First-principles data

Within r2SCAN+rVV10, the reaction In(CH3)2* + H* → InCH3* + CH4(g) (elimination from an adsorbed fragment; the group's CH3 leaves with the other site's H) at two bonded surface atoms (Ga-H and N-In(CH3)2) on otherwise clean GaN(10-10) (1.32 nm² cell) (remark: the surface rearranged as it relaxed) is found to have a R(C-H) in the transition-state geometry, new bond of 1.35 angstrom, a transition-state interatomic distance of the In–C bond broken in the reaction of 2.46 angstrom, a transition-state interatomic distance of the Ga–H bond broken in the reaction of 1.96 angstrom and a lower bound on the size of the imaginary frequency along the reaction coordinate at the TS of 1131 cm⁻¹.

The reaction Ga(C2H5)3(g) + H* → Ga(C2H5)2* + C2H6(g) (exchange with a surface group; the molecule's C atom bonds to the surface group's H atom, and the rest of the molecule stays on the surface) at a surface In atom on H-covered (0001) surface of InN (H on 3 of every 4 surface atoms, 1.30 nm² slab cell) was studied in r2SCAN+rVV10, where its R(C-H) in the transition-state geometry, new bond equals 1.68 angstrom, its transition-state interatomic distance of the Ga–C bond broken in the reaction equals 2.17 angstrom, its transition-state interatomic distance of the In–H bond broken in the reaction equals 2.20 angstrom and its lower bound on the size of the imaginary frequency along the reaction coordinate at the TS equals 1035 cm⁻¹.

Within r2SCAN+rVV10, the reaction OMe* → H2C=O* + H* (ligand's decomposition on a metal; following MeOH → OMe* + H) on clean Ta(110) (1.23 nm² simulation cell) is found to have a transition-state interatomic distance of the C–H bond broken in the reaction of 1.43 angstrom and a lower bound on the size of the imaginary frequency along the reaction coordinate at the TS of 900 cm⁻¹.